First-principles data

Formula & Symmetry & Case & Method & E$_{f}$ [eV] \\
\hline
monoclinic Hf$_{5}$Ta$_{2}$C$_{7}$ & C2/m, No. 12 & Va$_{C}^{×}$ (site 4 of 4), 42-atom cell, from the pure elements & r2SCAN & 1.5 \\